First-principles data

CoCO3 [R-3c], on the lattice of MnCO3
functional: r²SCAN
calculated E_gap: 1.72 eV

lithium lanthanum double tungstate [#82], -3% (001) biaxial strain
functional: r²SCAN
calculated E_gap: 4.42 eV

inverse perovskite Sc3InC
functional: PW91
calculated E_gap: 0.00 eV

WGeSi [#63], +2% (010) biaxial strain
functional: RPBE
calculated E_gap: 0.00 eV

niobium zirconium titanium silicide NbZrTi2Si4 [#47], uniaxial strain ε = +2.4% along [001]
functional: GGA-PBE
calculated E_gap: 0.00 eV

HfSTe [#156]
functional: AM05
calculated E_gap: 0.00 eV

Ba3AlPO7 [#186]
functional: HSE06@PBE
calculated E_gap: 4.95 eV

β-disodium disulfide, +3% (0001) biaxial strain, out-of-plane dimension fixed
functional: HSE06@PBE
calculated E_gap: 2.37 eV

Ti4Si3Ge [Fmmm], -2.4% uniaxial strain along [001]
functional: GGA-PBEsol
calculated E_gap: 0.00 eV

K2Ag2SeTe [#99]
functional: HSE06
calculated E_gap: 1.25 eV

In2GaAlP4 [P-4m2]
functional: HSE06
calculated E_gap: 1.89 eV
experiment: Al0.25Ga0.25In0.5P (alloy, F-43m): band gap 2.25 eV (disordered alloy, at direct-indirect crossover composition)

mercury zinc selenide HgZn3Se4 [#156]
functional: PBE0@PBE
calculated E_gap: 1.82 eV